## F on a threefold site next to Ge and La in ZrO$_{2}$ at a relative chemical potential Δμ(O) of −3.1 eV
VASP (PBEsol, Makov-Payne) results
trap depth of the first electron: 0.606 eV
vertical excitation energy of the first trapped electron to the conduction band edge: 2.03 eV
binding energy (BE): 0.845 eV

## threefold vacancy beside Sr in HfO2 at Δμ(O) = −4.5 eV
VASP (HSE06 single points, Freysoldt) results
trap depth of the first electron: 1.59 eV
vertical excitation energy of the first trapped electron to the conduction band edge: 2.68 eV
effective electron correlation energy U: 0.981 eV
binding energy (BE): 1.96 eV